rhombohedral BaTiO₃, Na-on-Ti substitution (Na_{Ti}), 1 in every 7 substituted / DFT (PBEsol) / net magnetic moment of the simulation cell (spin only) 2.999 μB / highest spin magnetic moment among all atomic sites 0.153 μB
monoclinic BeZn₆S₄Te₃ [Cm], Cu-on-Zn substitution (Cu_{Zn}) (site 3 of 6), 1 in every 12 substituted / DFT (PBEsol) (remark: doubtful) / net magnetic moment of the simulation cell (spin only) 0.150 μB / highest spin magnetic moment among all atomic sites 0.029 μB
orthorhombic LaPSe [Pnma], neutral missing P atom (v_{P}), cell size N_atoms = 24 / DFT (PBEsol) (remark: doubtful: the moment doesn't fit the electron count, so bands are partly filled on this k-mesh) / net magnetic moment of the simulation cell (spin only) 0.883 μB / highest spin magnetic moment among all atomic sites 0.115 μB
triclinic Cu₂WO₄ [P1̄], Ca-on-Cu substitution (Ca_{Cu}) (site 1 of 5), 1 in every 8 substituted / DFT (r2SCAN) / net magnetic moment of the simulation cell (spin only) 1 μB
calcium titanate-type MgAl₂O₄, As-on-O substitution (As_{O}) (next to 4 Al), 1 in every 40 substituted / SCAN+rVV10 / net magnetic moment of the simulation cell (spin only) 1 μB / highest spin magnetic moment among all atomic sites 0.389 μB
Ca6GeO8 [Fm-3m], neutral Li interstitial, 30-atom cell / DFT (r2SCAN) / net magnetic moment of the simulation cell (spin only) 1 μB / highest spin magnetic moment among all atomic sites 0.182 μB
scheelite HfGeO₄, Ir-on-Hf substitution (Ir_{Hf}), 1 in every 10 substituted / DFT (PBEsol) / net magnetic moment of the simulation cell (spin only) 1 μB / highest spin magnetic moment among all atomic sites 0.513 μB
hexagonal Pt₂B [P6₃/mmc], Co-on-Pt substitution (Co_{Pt}), 1 in every 16 substituted / rVV10 (remark: doubtful) / net magnetic moment of the simulation cell (spin only) 1.37 μB
KIBr2 [R-3m], neutral K vacancy, 28-atom cell / r2SCAN+D3(BJ) (remark: doubtful: the moment doesn't fit the electron count, so bands are partly filled on this k-mesh) / net magnetic moment of the simulation cell (spin only) 0.782 μB / highest spin magnetic moment among all atomic sites 0.055 μB
wurtz-kesterite Li₂CoSnS₄, neutral missing Sn atom (v_{Sn}), cell size N_atoms = 32 / EV93 / net magnetic moment of the simulation cell (spin only) 16.01 μB / highest spin magnetic moment among all atomic sites 2.525 μB
15R-SiC, Mo-on-Si substitution (Mo_{Si}) (site 5 of 5), with 2.86% molybdenum / DFT (r2SCAN) / net magnetic moment of the simulation cell (spin only) 2 μB
rhombohedral SrCoGe₂ [R3̄m], neutral missing Sr atom (v_{Sr}), cell size N_atoms = 32 / r2SCAN+rVV10 (remark: doubtful) / net magnetic moment of the simulation cell (spin only) 8.437 μB
CsSrF3 [Pm-3m], Sc substituting for Sr, 1 in 8 / DFT (LDA) (remark: doubtful: the moment doesn't fit the electron count, so bands are partly filled on this k-mesh) / net magnetic moment of the simulation cell (spin only) 0.726 μB / highest spin magnetic moment among all atomic sites 0.502 μB
Mo4SSe2Te5 [P3m1], neutral F interstitial, 36-atom cell / DFT (LDA) (remark: doubtful) / net magnetic moment of the simulation cell (spin only) 0.071 μB / highest spin magnetic moment among all atomic sites 0.015 μB
orthorhombic NaTaO₃ [Cmcm], neutral missing O atom (v_{O}) (site 3 of 3), cell size N_atoms = 40 / SCAN+rVV10 (remark: doubtful: the moment doesn't fit the electron count, so bands are partly filled on this k-mesh) / net magnetic moment of the simulation cell (spin only) 1.339 μB / highest spin magnetic moment among all atomic sites 0.126 μB
orthorhombic Sr₂GeSe₄ [Ama2], Cl-on-Se substitution (Cl_{Se}) (3-fold site), 1 in every 16 substituted / DFT (LDA) / net magnetic moment of the simulation cell (spin only) 0.999 μB / highest spin magnetic moment among all atomic sites 0.225 μB
trigonal Cs₂PbF₆ [P3̄m1], neutral missing Cs atom (v_{Cs}), cell size N_atoms = 27 / DFT (r2SCAN) / net magnetic moment of the simulation cell (spin only) 1 μB / highest spin magnetic moment among all atomic sites 0.110 μB
In3Ga4P5As2 [Cm], neutral Ga-on-As antisite (next to 4 Ga), 42-atom cell / DFT (LDA) (remark: doubtful) / net magnetic moment of the simulation cell (spin only) 0.000 μB / highest spin magnetic moment among all atomic sites 0.000 μB
rhombohedral ordered Ga₀.₂₅Al₀.₇₅P₀.₅As₀.₅ [R3m], neutral missing Ga atom (v_{Ga}), cell size N_atoms = 32 / DFT (LDA) (remark: doubtful) / net magnetic moment of the simulation cell (spin only) 0.132 μB / highest spin magnetic moment among all atomic sites 0.027 μB
orthorhombic P₄N₆O [Pnnm], Se-on-N substitution (Se_{N}) (3-fold site), 1 in every 24 substituted / DFT (r2SCAN) / net magnetic moment of the simulation cell (spin only) 1 μB / highest spin magnetic moment among all atomic sites 0.172 μB
orthorhombic MnWO₄ [Cmcm], neutral W self-interstitial (Wᵢ), cell size N_atoms = 36 / MS-PBEl (remark: not the ground state) / net magnetic moment of the simulation cell (spin only) 30 μB / highest spin magnetic moment among all atomic sites 4.508 μB
LaLuSc2O6 [Imm2], N substituting for O (site 3 of 3), 1 in 18 / DFT (PBEsol) / net magnetic moment of the simulation cell (spin only) 1 μB / highest spin magnetic moment among all atomic sites 0.651 μB
Sc2ZrCo3 [P4/mmm], Ta substituting for Sc, 1 in 8 / r2SCAN+rVV10 (remark: doubtful) / net magnetic moment of the simulation cell (spin only) 7.138 μB
pseudowollastonite-type SrSiO₃, In-on-Si substitution (In_{Si}) (site 1 of 2), 1 in every 6 substituted / DFT (LDA) / net magnetic moment of the simulation cell (spin only) 0.996 μB / highest spin magnetic moment among all atomic sites 0.141 μB
hexagonal CaAuP [P6₃/mmc], Sn-on-P substitution (Sn_{P}), 1 in every 8 substituted / r2SCAN0 (remark: doubtful) / net magnetic moment of the simulation cell (spin only) 0.000 μB / highest spin magnetic moment among all atomic sites 0.000 μB
CaMgPO4F [C2/c], neutral Ca vacancy, 32-atom cell / PBEsol+SOC / net magnetic moment of the simulation cell (spin only) 1.996 μB / highest spin magnetic moment among all atomic sites 0.264 μB / largest absolute orbital contribution to an atom's magnetic moment 0.002 μB
tetragonal ordered Mg₀.₂₅Cd₀.₅Hg₀.₂₅S [I4̄2m], P-on-S substitution (P_{S}), 1 in every 16 substituted / r2SCAN+D3(BJ)-ATM (remark: doubtful) / net magnetic moment of the simulation cell (spin only) 0.332 μB / highest spin magnetic moment among all atomic sites 0.109 μB
Fr4ClBr3 [Pm-3m], neutral Br vacancy, 32-atom cell / DFT (PBEsol) (remark: doubtful: the moment doesn't fit the electron count, so bands are partly filled on this k-mesh) / net magnetic moment of the simulation cell (spin only) 0.750 μB / highest spin magnetic moment among all atomic sites 0.018 μB
LiFeO3 [P1], Ru substituting for Fe (site 2 of 2), 1 in 6 / DFT (PBEsol) (remark: not the ground state; doubtful) / net magnetic moment of the simulation cell (spin only) 12 μB / highest spin magnetic moment among all atomic sites 2.058 μB
cubic Cs₂LiCoC₆N₆ [Fm3̄m], neutral missing Cs atom (v_{Cs}), cell size N_atoms = 32 / hybrid DFT (HSE06) / net magnetic moment of the simulation cell (spin only) 1 μB
CrTi2ZrN4 [P4/mmm], neutral N vacancy (next to 4 Ti and 2 Zr), 32-atom cell / DFT (PBEsol) (remark: doubtful) / net magnetic moment of the simulation cell (spin only) 10.63 μB
monoclinic ordered Hf₀.₅Ti₀.₅GeO₄ [Cm], neutral missing Ge atom (v_{Ge}) (site 1 of 2), cell size N_atoms = 36 / DFT (PBEsol) / net magnetic moment of the simulation cell (spin only) 4 μB / highest spin magnetic moment among all atomic sites 1.031 μB